Crystal & Space group & System & Functional & Remark & Result \\
\hline
α-cristobalite SiO2(101) with 4.9 single silanols per nm² & - & reaction O-Ni(C5H5)* + H2 → O-NiH* + CpH (co-reactant's ligand exchange; following O-H* + NiCp2 → O-Ni(C5H5)* + CpH; the grafted Ni is bonded to one O of the surface), 1.63 nm² cell & transition-state theory on rev-vdW-DF2//r²SCAN+rVV10 & r2SCAN+rVV10 missed its lab check on barriers; a spin crossing wasn't calculated; the products lie above the transition state & log10 of the number of barrier crossings per second per free site from the gas at 1 Torr, 100 °C -4.1; log10 of the number of barrier crossings per second per free site from the gas at 1 Torr, 200 °C -2.6; log10 of the number of barrier crossings per second per free site from the gas at 1 Torr, 300 °C -1.6; log10 of the number of barrier crossings per second per free site from the gas at 1 Torr, 400 °C -0.9 \\
wurtzite GaN & P63mc & Al on Ga's site next to interstitial F, charge 0, spin 1/2, about Cs symmetry, nucleus: Ga with 4 N at 1.94 to 1.95 Å, 1.94 Å from the atom with the most spin, mean of 2 alike & DFT-HSE06 & this charge is never the stable one; the isotropic part lacks core polarization & isotropic hyperfine parameter a(⁶⁹Ga) -64.0 MHz; Ga-69 dipolar hyperfine constant A$_{dip}$ (A∥ = A$_{iso}$ + 2A_dip) -1.40 MHz \\
monoclinic indium gallium zinc oxide & P2/m & Hf$_{In}$-Li$_{Zn}$ pair, Ga and Zn ordered in rows, charge +1, spin 1/2, on the In site with 6 O at a mean 2.19 Å, about C1 symmetry, nucleus: Ga with 5 O at 1.86 to 2.11 Å, 1.97 Å from the atom with the most spin, the lower in isotropic coupling's size of 2 such & r²SCAN on HSE06 geometries & the isotropic part lacks core polarization; in a test radical the isotropic part was over 25% off the all-electron value & isotropic hyperfine parameter a(⁶⁹Ga) -59.8 MHz; Ga-69 dipolar hyperfine constant A$_{dip}$ (A∥ = A$_{iso}$ + 2A_dip) -1.15 MHz \\
(001)-oriented monoclinic HfO$_{2}$ after surface hydroxylation (7.6 × 10¹⁴ OH/cm² in bridging sites) & - & surface O atom (bonded to 2 Hf, and to Hf of the adsorbate; 0.5 Å below the adsorbate-free surface's top heavy atom; one of 2 alike) beside the adsorbed product of the step O-H* + (O)2HfCl2* → (O)3HfCl* + HCl (earlier: HfCl4 binds at O-H and loses Cl as HCl, then the grafted group loses Cl as HCl to another O-H), surface coverage 0.95 nm⁻² & r²SCAN ΔSCF on r²SCAN+rVV10 geometries & its lab check passed, but had no case like this; the product may have lower forms & O 1s binding energy (referenced to the vacuum level of the adsorbate-free surface, calibrated to one measured line) 535.30 eV; oxygen 1s core-electron binding energy shift (ΔCEBE) from the same level in the substrate 0.00 eV; O 1s core-level shift excluding final-state screening, relative to the same line of the substrate -0.14 eV; final-state contribution to the O 1s core-level shift relative to the substrate peak 0.14 eV \\